| formula | case | method | remark | result |
|---|---|---|---|---|
| oxygen-vacancy–chlorine complex near the interface of m-HfO2(001) grown on a-SiO2 | distance to interface 1 = 0.2 Å, in m-HfO2 | HSE | one site in one model; the defect moves or rebonds away from this site; includes a wider rearrangement of the stack; its depth differs with its charge; not checked against measurements | passivation reaction energy (negative if exothermic) exchanging atoms with Cl2 molecules (Fermi level at mid-gap of monoclinic HfO2) 0.13 eV; passivation reaction energy (negative if exothermic) from HCl, releasing 1/2 H2 (Fermi level at mid-gap of monoclinic HfO2) 1.10 eV |
| extra Cl atom at the dangling bond of a C atom bound to three Si atoms in the vicinity of the Al2O3/4H-SiC(0001) interface | 1.1 Å from the Al2O3/4H-SiC(000-1) C-face interface (interface 2), on the 4H-SiC side | HSE | one site in one model; the site was built around H, so may be tight; a lower structure may be missing; the passivant doesn't stay bonded at the defect; the defect moves or rebonds away from this site; its depth differs with its charge; not checked against measurements | passivation reaction energy referenced to Cl2 molecules, with the Fermi level at midgap of 4H-SiC (negative = exothermic) 0.23 eV; passivation reaction energy (negative if exothermic) from HCl, releasing 1/2 H2, Fermi level at mid-gap of 4H-SiC 1.21 eV |
| a Si dangling bond (backed by three Si) with added Cl near the interface of HfSiO4 on Si(001) | 0.6 Å into the Si from interface 2, the lower (001) face of Si against HfSiO4 | HSE | one site in one model; the site was built around H, so may be tight; a lower structure may be missing; not checked against measurements | passivation reaction energy referenced to molecular Cl2 (EF at Si mid-gap, negative = exothermic) -2.51 eV; ΔE_rxn for passivation (HCl in, 1/2 H2 out, EF at Si midgap, neg. = exothermic) -1.53 eV |
| Si dangling bond (backed by three O) with added Cl near the interface of SiO2 on Si0.5Ge0.5(001) strained to Si | 3.2 Å into the a-SiO2 from interface 2 | HISS | one site in one model; the site was built around H, so may be tight; a lower structure may be missing; not checked against measurements | E_pass (vs. Cl2 molecules, EF at Si0.5Ge0.5 midgap, exothermic if negative) -3.75 eV; reaction energy for defect + HCl → passivated defect + 1/2 H2 (negative if exothermic), Fermi level at midgap of Si0.5Ge0.5 -2.73 eV |